DFT results

Within transition-state theory on r2SCAN+rVV10, one Kr atom in a-HfSiO$_4$ (at one supercell's bottleneck, ringed by 3 Hf, 4 Si and 7 O atoms and centred 1.6 Å from the nearest atom of the empty host, with a closest Kr–O contact of 2.69 Å) (remark: not checked against measurements; a learned potential made the glass; uncertain by an order of magnitude or more; a real film may be far more permeable) is found to have a base-10 logarithm of the gas permeability of that cell in mol/(m·s·Pa) at 25 °C in the dilute limit of -59.7, a base-10 logarithm of the gas permeability of that cell in mol/(m·s·Pa) at 200 °C in the dilute limit of -42.9, a base-10 logarithm of the gas permeability of that cell in mol/(m·s·Pa) at 400 °C in the dilute limit of -34.4 and a base-10 logarithm of the gas permeability of that cell in mol/(m·s·Pa) at 900 °C in the dilute limit of -25.8.
An ordered monolayer of the sulfonic acid C12H26O3S (R-SO3H → RSO3* + ½ H2, R = dodecyl) on bare Cu(111) was studied in optB88-vdW on rev-vdW-DF2 geometries (remark: not checked against measurements; a small difference, which magnifies errors), where its grafting energy per additional molecule between grafting densities of 3.64 and 4.55 nm⁻² (negative = favourable) equals -2.9 eV and its grafting energy per additional molecule between grafting densities of 4.55 and 5.21 nm⁻² (negative = favourable) equals -2.0 eV.
Substitutional Au on the Zn site in ZnO (charge +2, spin 1/2, about Cs symmetry, nucleus: O with 4 Zn at 1.94 to 1.98 Å, 3.09 Å from the atom with the most spin, mean of 2 alike) was studied in HSE, where its oxygen-17 hyperfine interaction tensor eigenvalue closest to zero equals 0.82 MHz, its ¹⁷O A-tensor eigenvalue of intermediate magnitude equals 0.89 MHz, its ¹⁷O HFC principal value A$_{ii}$ (greatest in magnitude) equals -14.5 MHz and its core spin-polarisation contribution to A$_{iso}$(¹⁷O) equals 4.33 MHz.
The reaction Ge2H6(g) → GeH3* + GeH3* (dissociative adsorption; GeH3 goes to the Ge atom and GeH3 to the Si atom) at the two atoms of one dimer (bare Si and bare Ge) on otherwise H-covered Si0.75Ge0.25(001)-2×1, strained to the lattice of Si (−1.0%) (2.36 nm² cell) was studied in HSE06-D3(BJ)//r2SCAN+rVV10 (remark: r2SCAN+rVV10 missed its lab check on barriers; one random arrangement of the alloy; other bonds change too; the product isn't quite the equation's), where its ΔE‡_rev equals 1.32 eV.
A Zn atom (with a share of the trapped electrons; neighbours O at 2.04, 2.05 and 2.08 Å; nearest metal Zn at 2.70 Å; 1.51 Å from the defect) at an O vacancy (charge 0; the missing O was bonded to 4 Zn; nearest metals Zn at 1.5 Å, Zn at 1.8 Å, Zn at 2.0 Å, Zn at 2.4 Å and Zn at 3.2 Å) in indium zinc oxide (amorphous, 1 In per 5 Zn) was studied in HSE06 on r2SCAN geometries (remark: such values missed their lab check; a learned potential made the glass; the sign means little, as η is near 1), where its ⁶⁷Zn quadrupole coupling C_Q (eQV_zz/h) equals -12.0 MHz and its asymmetry η$_Q$ of the quadrupole coupling tensor equals 0.87.
Within ωB97M-V//r2SCAN+rVV10, the reaction [C2H3O2]* + Hf(MeCp)2Me2 → Me* + [C2H3O2]Hf(MeCp)2Me* (Hf(MeCp)2Me2 = dimethylbis(methylcyclopentadienyl)hafnium) at a full inhibitor layer of acetic acid (bound by AcOH + OH* → C2H3O2* + H2O; 6.7 per nm²) on amorphous HfO$_2$ with 6.7 OH per 100 Å² of surface (1.19 nm² of surface per supercell) (remark: not checked against measurements; one patch of a glass that a learned potential made; other bonds change too) is found to have a ΔE$_{rxn}$ (separated reactants → adsorbed products) of 0.72 eV.
Within HSE06 ΔSCF on r2SCAN+rVV10 geometries, a C atom (in a molecule with no bond to the surface; bonded to O and 2 C; one of 2 alike) of intact adsorbed 2,2,6,6-tetramethyl-3,5-heptanedione (enol) on SiO$_2$(101) (α-cristobalite, single SiOH: 4.9 nm⁻²) (at a coverage of 0.61/nm²) (remark: not checked against measurements) is found to have a core-level C 1s binding-energy shift (relative to C bonded to O and 2 C in gaseous Hthd, 1.32, 1.37 and 1.51 Å from its heavy neighbours) of 0.51 eV.
Within HSE, wurtzite AlN co-doped with Ga (12.5% of cation sites) and La (12.5% of cation sites) (fully relaxed, single Al$_{36}$Ga$_6$La$_6$N$_{48}$ SQS) is found to have a piezoelectrically stiffened longitudinal sound velocity along the c axis of 8.70 km/s.
A Ga atom (bonded to 5 O at 1.89 to 2.11 Å) in amorphous Ga$_2$O$_3$ (defect-free, melt-quenched sample 3) was studied in LAK on r2SCAN geometries (remark: such values missed their lab check; a learned potential made the glass), where its ⁷¹Ga quadrupole coupling C_Q (eQV_zz/h) equals 18.4 MHz.
Within GGA-PBEsol, gallium-doped wurtzite Al$_{0.75}$Sc$_{0.25}$N (8.33% of cation sites) (uniform switching path through layered-hexagonal, (0001) film, ε$_{biax}$ = 0%, one quasirandom Al$_{32}$Sc$_{12}$Ga$_4$N$_{48}$ cell) (remark: the same calculation in r2SCAN+rVV10 missed its lab check; real films switch at far lower fields) is found to have an E$_c$,int from the path's maximum slope, forward direction of 24.8 MV/cm and a backward-switching intrinsic E$_c$, from the steepest gradient of the energy–polarization path of 24.4 MV/cm.
Within a collision-limit estimate on PBE0-D3(BJ), the gas-phase reaction TaCl2(OH)3 → TaCl2(OH)2 + OH (remark: not checked against measurements) is found to have a log₁₀ of the upper-bound high-pressure-limit rate coefficient in s⁻¹ at 200 °C of -30.6, a log₁₀ of the upper-bound high-pressure-limit rate coefficient in s⁻¹ at 300 °C of -22.1 and a log₁₀ of the upper-bound high-pressure-limit rate coefficient in s⁻¹ at 400 °C of -16.2.
Within r²SCAN, interstitial Ti at the 90° Shockley partial in cubic Si (#227) (Burgers vector 1/6⟨112⟩, line along ⟨110⟩, glide plane (111), core structure: glide set, with the double-period reconstruction, one defect per 15.4 Å of line) (remark: this method missed its lab check) is found to have an E$_b$ to the dislocation (E$_b$ > 0 attractive), E$_F$ − E$_{VBM}$ = 0.07 eV of 0.42 eV and an E$_b$ to the dislocation (E$_b$ > 0 attractive), E$_F$ − E$_{VBM}$ = 0.59 eV of 0.43 eV.
the splitting in aqueous solution, by the F⁻ anion with the NH$_4$⁺ cation, of the Si–N bond in the Si(NHSiH$_3$)$_2$(OH)-NHSiH$_3$ cluster used to model silicon nitride (3 extra explicit H2O, [preassociated etchant] = 1 M, associative mechanism) was studied in ωB97M-V/SMD//B3LYP-D4 (remark: this method missed its lab check), where its electronic energy change on forming the reactant complex from the isolated reactants equals -50.2 kJ mol⁻¹, its electronic energy of TS1 (Si–F bond formation) relative to the isolated reactants equals 12.2 kJ mol⁻¹, its relative electronic energy of the adduct intermediate (separated reactants set to zero) equals -47.6 kJ mol⁻¹, its electronic energy ΔE of the second TS (rupture of the Si–N bond) measured from the separated reactants equals -31.2 kJ mol⁻¹ and its electronic energy of the exit-channel complex relative to the separated-reactant asymptote equals -58.8 kJ mol⁻¹.
cubic TiN (#225) (compressed along the [110] axis, cell otherwise free to relax) was studied in r²SCAN (remark: past the first instability in r2SCAN), where its ΔV/V$_0$ at a compressive strain of 26% equals -11.3 %, its ΔV/V$_0$ at a compressive strain of 26.5% equals -11.2 %, its ΔV/V$_0$ at a compressive strain of 27% equals -10.7 % and its ΔV/V$_0$ at a compressive strain of 28% equals -10.6 %.
Within r2SCAN on HSE06 geometries, Mg on Sn's site in rutile SnO2 (P42/mnm) (charge 0, spin 1, about C2v symmetry, nucleus: O with 2 Sn at 2.15 to 2.18 Å and 1 Mg at 2.22 Å, with the most spin, mean of 2 alike) is found to have a ¹⁷O nuclear quadrupole coupling e²Qq/h of -11.8 MHz and a spin density integrated over the atom's Voronoi cell of 0.800 electrons.
Within scalar-relativistic ωB97M-V, the K + Au system (two neutral atoms in free space) (CM-frame energies, classical scattering off the repulsive wall of the lowest electronic state found) (remark: not checked against measurements) is found to have a cross section for momentum transfer at an energy of 100 eV of 4.42 Å², a cross section for momentum transfer at an energy of 300 eV of 2.75 Å², a cross section for momentum transfer at an energy of 1000 eV of 1.52 Å² and a cross section for momentum transfer at an energy of 3000 eV of 0.794 Å².
Within scalar-relativistic MP2, the Al + Bi system (two neutral atoms in free space) (unrestricted formalism, lowest electronic state obtained) (remark: unlike r2SCAN's) is found to have a difference between the numbers of majority- and minority-spin electrons at 0.5 Å of 0.00 and a difference between the numbers of majority- and minority-spin electrons at 2.2 Å of 0.00.
Within r2SCAN with semicore states, an In atom (bonded to 6 O at 2.04 to 2.50 Å) in amorphous In-Zn oxide (In:Zn = 5:1) (defect-free, quenched sample 1) (remark: such values missed their lab check, which had only other elements; a learned potential made the glass) is found to have a C_Q(¹¹⁵In) of -331 MHz.
Within PBE0-D3(BJ)//ωB97X-D3(BJ), the gas-phase ion-pair formation e⁻ + AlF3(NHMe2) → AlF2(NHMe2)⁺ + F⁻ + e⁻ (remark: not checked against measurements) is found to have a thermodynamic threshold (T = 0 K) of 9.77 eV.
an intermediate of the gas-phase reaction Hf(N(CH3)2)4 + cyclo[NHSiH2NHSiH2] → Hf(NHSiH2NHSiH2N(CH3)2)(N(CH3)2)3 (singlet, with both the old and the new bonds; second reactant: a molecular model of a silazane ring of two Si; surface modeled: silicon nitride) was studied in r2SCAN-D4//ωB97X-D3(BJ) (remark: not checked against measurements; a structure keeps a stray imaginary mode), where its ΔH(298 K) relative to separated reactants equals -72.4 kJ mol⁻¹.
(W, N) co-doped rutile TiO$_2$ with 1 W replacing Ti and 2 N replacing O in 8 formula units (minimum-energy configuration among those examined, no residual stress, sp. gr. Cm, rutile parent-cell axes (a ≤ b)) was studied in r2SCAN+rVV10 (remark: not checked against measurements; the cell is polar, so this may be a frozen ferroelectric's response; undoped rutile TiO2 comes out much too soft; includes local shifts around the defects), where its ionic contribution to the polarization based on formal charges equals 19.3 μC/cm².
An O atom (bonded to 2 In and 1 Ga; 3.51 Å from the defect) at an O vacancy (charge 0; the missing O was bonded to 2 In and 1 Ga; nearest metals Ga at 1.6 Å, In at 1.8 Å, In at 1.9 Å, In at 3.1 Å and Ga at 3.3 Å) in amorphous multicomponent oxide with In, Ga and Zn cations in a mole ratio of 4:2:3 was studied in r²SCAN (remark: not checked against measurements; a learned potential made the glass; with the core hole its sign may differ), where its initial-state oxygen 1s core-electron binding energy minus its mean value in the film without defects equals 0.04 eV and its initial-state O 1s core-level shift (CLS) from the same atom's binding energy in the pristine structure equals -0.08 eV.
The etch step (*Ge)2(*GeF)GeF + HF(g) → (*Ge)2GeF2 + *GeHF (HF breaking the Ge-Ge dimer bond) on fluorine-passivated Ge(100)-2×1 surface with one fluorine atom on each dimer atom (simulation box with 1.28 nm² in-plane area) was studied in HSE06-D3(BJ)//r2SCAN+rVV10 with a ωB97M-V cluster correction (remark: not checked against measurements), where its energy change on adsorption of the intact reactant (negative if bound) equals -0.41 eV and its energy change on forming the product from the separated reactants equals -0.93 eV.
The reaction H* + H* → H2(g) (recombinative desorption) at neighbouring atoms of two dimers in one row (Si-H and Si-H) on Si(001)-2x1:H containing one P atom in the subsurface position right below the reaction site (slab model with a 2.36 nm² lateral cell) was studied in rev-vdW-DF2//r2SCAN+rVV10 (remark: not checked against measurements), where its reaction energy to the separated products equals 1.12 eV, its ΔE$_{rxn}$ (adsorbed products, before desorption) equals 1.08 eV and its desorption energy E$_{des}$ (gaseous product) equals 0.05 eV.
Within CCSD(T)//PBE0-D3(BJ), the gas-phase reaction TaCl → Ta + Cl (remark: spin-orbit coupling is treated only roughly; a ground state's spin is unsure; a large T1 diagnostic; the program warned about an electronic state) is found to have a BDE at 298 K of 380.6 kJ mol⁻¹.
A Zn atom (bonded to 4 O at 1.95 to 2.02 Å) in amorphous InGaZnO4 (cooled at 270 K/ps) (defect-free, quenched sample 3) was studied in HSE06 on r2SCAN geometries (remark: such values missed their lab check; a learned potential made the glass), where its ⁶⁷Zn quadrupole coupling C_Q (eQV_zz/h) equals -22.2 MHz.
Interstitial As in zinc-blende GeSi (F-43m) was studied in r2SCAN with HSE06 band edges (remark: a lower state may be missing), where its highest stable defect charge state equals 1 e and its lower end of the stable charge-state range equals -1 e.
Within LAK on r2SCAN geometries, an In atom (bonded to 5 O at 2.03 to 2.26 Å) in amorphous multicomponent oxide with In, Ga and Zn cations in a mole ratio of 1:2:1 (defect-free, melt-quenched sample 4) (remark: such values missed their lab check, which had only other elements; a learned potential made the glass; the sign means little, as η is near 1) is found to have a C_Q(¹¹⁵In) of 183 MHz.
Within r2SCAN with semicore states, a Zn atom (bonded to 4 O at 1.90 to 2.02 Å) in amorphous In-Ga-Zn oxide (In:Ga:Zn = 5:1:3) (defect-free, quenched sample 3) (remark: such values missed their lab check; a learned potential made the glass) is found to have a ⁶⁷Zn quadrupole coupling C_Q (eQV_zz/h) of 23.0 MHz.
Within r²SCAN, the Cu-O pair (Cu on Al's site and interstitial O) in cubic Al (#225) (3.33 Å pair in a 108-site cell, 2 host atoms common to both first shells, O–Al coordination number 4) is found to have a d$_{min}$(O-Al) of 1.87 angstrom.
Substitutional Ni on the Al site in cubic ordered In$_{0.75}$Al$_{0.25}$As (#215) (atomically ordered alloy) was studied in DD-RSH-CAM, where its distance between Ni and its nearest neighbor As in the 0 charge state equals 2.48 angstrom, its distance of the Ni atom from the lattice site, charge 0 equals 0.09 angstrom, its distance between Ni and its nearest neighbor As in the -1 charge state equals 2.48 angstrom and its distance of the Ni atom from the lattice site, charge -1 equals 0.11 angstrom.
a T-phase (P42/nmc) Hf$_{0.5}$Zr$_{0.5}$O$_2$ (001) film with 6 layers of metal ions and vacuum on both sides (indexed with a = 3.6 Å, b = 3.6 Å, c = 5.2 Å, alternating Hf/Zr layers, coverage of 2 H$_2$O per 26 Å² surface cell on each side) was studied in r2SCAN+rVV10 (remark: not checked against measurements; it may have no barrier to the lower form; only metastable), where its CN_eff (cation layer 1 from the surface, two-face average) equals 6.2, its CN_eff (cation layer 2 from the surface, two-face average) equals 6.3 and its CN_eff (cation layer 3 from the surface, two-face average) equals 6.4.